Simulation summary

r2SCAN meta-GGA predicts that perovskite GdNiO3 (Pnma) has a formation energy of -2.46 eV/atom.

HSE06 hybrid DFT gives Ca2Cu2HfS5 (C2/m) a volume of 21.6 Å³/atom.

GW (G₀W₀@HSE06) gives Ag4Bi2O5 (Pnna) (start: HSE06) a calculated band gap of 3.13 eV.

r2SCAN meta-GGA gives a B interstitial defect (B_i) in Ti5VC6 (C2/m) a binding energy of one added B atom of -1.53 eV, a volume that one added B atom takes up of 8.1 Å³ and a change of the cell's net moment with one B atom added of 0.00 μB.

r²SCANh predicts that Ag8BiGa7O16 (P1) has a formation energy of -1.26 eV/atom.

r2SCAN meta-GGA gives Y7In8GeTe16 (R-3m) a density of 5.70 g/cm³, an energy above competing phases of 62 meV/atom, a cohesive energy of 3.79 eV/atom and a states at Fermi level of 0.09 per eV per atom.

HSEsol gives Lu11HfSb3SiO28 (C2/m) a calculated band gap of 4.81 eV.

r²SCAN+U predicts that Ca24Co5ScO36 (P-3) (remark: the magnetic order is undecided) has a magnetic moment of 0.09 μB/atom.

rev-vdW-DF2 gives ScSeBr (Pmmn) a formation energy of -1.76 eV/atom.

r²SCAN+rVV10 gives RuNbO4 (I4_1md) a formation energy of -2.16 eV/atom.

r²SCAN, Reuss's bound at 300 K predicts that Ga3AlN4 (Pm) has a Reuss bulk modulus at 300 K by r2SCAN of 194.8 GPa.

r2SCAN meta-GGA gives ZrFe3Ge2 (P6_3/mmc) a formation energy of -0.31 eV/atom.

r²SCAN+rVV10 predicts that a (11-20)-oriented surface of Sm2(CN2)3 (R-3c) has a surface energy of 0.73 J/m2.

r²SCAN+rVV10 gives pyrite-type MgTe2 (Pa-3) a magnetic moment of 0.00 μB/atom.

r2SCAN meta-GGA predicts that a (061)-oriented surface of La2Ni2Ag (Cmmm) (no spin) has a surface energy of 0.90 J/m2.

r²SCAN+rVV10 predicts that Zr5Sb3Se (P6_3/mcm) has a formation energy of -0.99 eV/atom.